Computed values

| Crystal | Space group | Case | Functional | Remark | Result |
|---|---|---|---|---|---|
| ZrIrAs | P-6m2 | - | DFT-LDA | doubtful: it includes the strain energy of another functional's geometry | energy of formation -0.85 eV/atom |
| ZnCu3O4 | Pm-3m | - | PBEsol+DMFT | - | computed band gap 3.16 eV |
| (10-10)-oriented Sc3Ru2PdIn3 surface | P-62m | slab thickness = 13.2 Å | optB88-vdW | - | work function 4.02 eV |
| (11-20)-oriented Co2NiAl4 surface | R3m | slab thickness = 4.1 Å | HSE06 hybrid DFT | - | work function 4.27 eV |
| LaNi3Zn2 | - | (110)-cut slab, around 12 Å in thickness, indices relative to the ordered structure's axes | MS-B86bl | - | work function 3.39 eV |
| VMo | Fd-3m | - | HSE06 hybrid DFT | - | density of states within about 0.4 eV of the Fermi level 0.736 states/eV per atom |
| (10-11)-oriented Au4InGa2 surface | R-3m | slab thickness = 3.6 Å | HSE06 hybrid DFT | - | density of states within about 0.2 eV of the Fermi level 0.259 states/eV per atom |
| V2FePt6 | P-62m | - | TM | not the ground state | net moment 0.31 μB/atom |
| (11-20)-oriented Ta2Nb2CN surface | P3m1 | slab thickness = 9.3 Å | r2SCAN meta-GGA | - | surface energy 3.17 J/m2 |
| L12 TaCo3 | Pm-3m | Ga atom occupying a Ta lattice site, 1-in-8 replacement | mBEEF | doubtful: it includes the strain energy of another functional's geometry | substitution energy 0.85 eV |
| (100)-oriented ScRhPtSn surface | I-4m2 | slab thickness = 8.4 Å | r2SCAN meta-GGA | - | surface energy 1.47 J/m2 |
| Ni3Cu4 | C2/m | (100) surface, 5.4 Å film | r2SCAN meta-GGA | - | net moment 0.29 μB/atom |
| Sr2PtAuN | P4/mmm | neutral Au vacancy, 30-atom cell, from the pure elements | DFT (PBEsol) | - | defect formation energy 1.05 eV |
| Cu4MnTe3Se | Cm | - | r2SCAN meta-GGA | - | energy of formation -0.23 eV/atom |
| CsTlO2 | R-3m | neutral Cs vacancy defect, simulation box of 28 atoms | DFT (PBEsol) | - | net spin moment of the cell 0.999 μB; largest spin moment on one atom 0.071 μB |
| Ti2PtCuAl2 | P-6m2 | - | DFT (PBEsol) | - | density of states within about 0.4 eV of the Fermi level 0.815 states/eV per atom |